## monoclinic HfO2 (P21/c), F on O's site next to N on O's site
HSE06 results
metastable transition level ε(+5/+4) measured from the VBM: 1.27 eV
metastable transition level ε(+5/+4) measured down from the CBM: 4.42 eV
metastable transition level ε(+4/+3) measured from the VBM: 0.84 eV
metastable transition level ε(+4/+3) measured down from the CBM: 4.85 eV
metastable transition level ε(+3/+2) measured from the VBM: 1.53 eV
metastable transition level ε(+3/+2) measured down from the CBM: 4.16 eV